Calculated properties

We ran DFT (PBE) on ZrNbF6 (Fm-3m) and found that its bulk modulus is 77 GPa.